ThCr2Si2-type BaRh2As2 in I4/mmm | rSCAN | density of electronic states g(E) within roughly 0.2 eV on either side of the Fermi level: 0.671 states/eV per atom
Ti2TaMo3 in Cmmm, -1% biaxial strain in the (001) plane | PBEsol | density of electronic states g(E) within roughly 0.2 eV on either side of the Fermi level: 1.123 states/eV per atom | strain-induced change in total energy: 3.129 meV per atom | mean in-plane stress σ_∥ (positive = tensile): -2.911 GPa
AuIn in R-3m | PBE (remark: doubtful: it relaxed to a cell whose proportions differ from the given one's by over 8%) | density of electronic states g(E) within roughly 0.2 eV on either side of the Fermi level: 0.342 states/eV per atom
La2CdGeO6 in P4/mmm | PW91 (remark: doubtful) | density of electronic states g(E) within roughly 0.2 eV on either side of the Fermi level: 0.074 states/eV per atom
LiZn2 in P6/mmm | PBE | density of electronic states g(E) within roughly 0.2 eV on either side of the Fermi level: 0.273 states/eV per atom | Fermi-surface average of v_F: 10.10 10⁵ m/s
NbN in P63mc | PW91 | density of electronic states g(E) within roughly 0.2 eV on either side of the Fermi level: 0.294 states/eV per atom | Fermi-surface average of v_F: 3.108 10⁵ m/s
CsCl-type PdAl, +1% biaxial strain in the (110) plane | rSCAN | density of electronic states g(E) within roughly 0.2 eV on either side of the Fermi level: 0.306 states/eV per atom | Fermi-surface average of v_F: 10.92 10⁵ m/s
Zr2TiVSi4 in Pmmm, at 2.5 GPa | WC | density of electronic states g(E) within roughly 0.2 eV on either side of the Fermi level: 0.536 states/eV per atom
ordered Zr0.5Ti0.5N in P4/mmm, +2.4% biaxial strain in the (001) plane | PBEsol | density of electronic states g(E) within roughly 0.2 eV on either side of the Fermi level: 0.446 states/eV per atom | Fermi-surface average of v_F: 6.908 10⁵ m/s
TaNb2CN2 in P-6m2, +1.5% biaxial strain in the (0001) plane | PW91 | density of electronic states g(E) within roughly 0.2 eV on either side of the Fermi level: 0.412 states/eV per atom
Nb2Mo2CP3 in P3m1 | PBEsol | density of electronic states g(E) within roughly 0.2 eV on either side of the Fermi level: 0.306 states/eV per atom
LaPdIn2 in Cmmm | PBE | density of electronic states g(E) within roughly 0.2 eV on either side of the Fermi level: 0.569 states/eV per atom
ordered Hf0.5Zr0.5N in P-6m2, -1% biaxial strain in the (0001) plane | PBEsol | density of electronic states g(E) within roughly 0.2 eV on either side of the Fermi level: 0.267 states/eV per atom | strain-induced change in total energy: 4.617 meV per atom | mean in-plane stress σ_∥ (positive = tensile): -6.279 GPa
LaNi2Sn2 in I4/mmm, at 4 GPa | MS2 | density of electronic states g(E) within roughly 0.2 eV on either side of the Fermi level: 0.748 states/eV per atom
PtSeTe in P3m1 | vdW-DF-C09 | density of electronic states g(E) within roughly 0.2 eV on either side of the Fermi level: 0.330 states/eV per atom | Fermi-surface average of v_F: 5.443 10⁵ m/s
HfNbAs4 in Cm | PBEsol | density of electronic states g(E) within roughly 0.2 eV on either side of the Fermi level: 0.366 states/eV per atom
YCI, two-dimensional structure, +1.5% uniaxial strain along a shortest lattice vector | PBEsol | density of electronic states g(E) within roughly 0.2 eV on either side of the Fermi level: 0.271 states/eV per atom | strain-induced change in total energy: 1.249 meV per atom | uniaxial membrane stress (negative in compression): 1.504 N/m
LiSb2 in P21/m, on the lattice of MgSb2 | PBE+D3 (remark: doubtful) | density of electronic states g(E) within roughly 0.2 eV on either side of the Fermi level: 0.359 states/eV per atom
ZrPd3Si2Ge2 in Pm | r²SCAN | density of electronic states g(E) within roughly 0.2 eV on either side of the Fermi level: 0.466 states/eV per atom
AuTe2I in Pmma, -2.4% uniaxial strain along [010] | SCAN (remark: doubtful) | density of electronic states g(E) within roughly 0.2 eV on either side of the Fermi level: 0.069 states/eV per atom
MgCu2-type HfMo2, -0.5% uniaxial strain along [110] | r²SCAN | density of electronic states g(E) within roughly 0.2 eV on either side of the Fermi level: 0.487 states/eV per atom | strain-induced change in total energy: 0.316 meV per atom | uniaxial stress (tension positive): -1.037 GPa
TiC in P63mc | RPBE | density of electronic states g(E) within roughly 0.2 eV on either side of the Fermi level: 0.117 states/eV per atom
ScTiCu2 in P4/mmm, -3.6% biaxial strain in the (001) plane | r²SCAN | density of electronic states g(E) within roughly 0.2 eV on either side of the Fermi level: 0.838 states/eV per atom | Fermi-surface average of v_F: 2.985 10⁵ m/s | spin polarization near the Fermi level: 26.31 % | maximum site-projected spin moment: 0.557 μB
Ca2Sn in P63/mmc, on the lattice of Ca2Ge | PBE+SOC | density of electronic states g(E) within roughly 0.2 eV on either side of the Fermi level: 0.088 states/eV per atom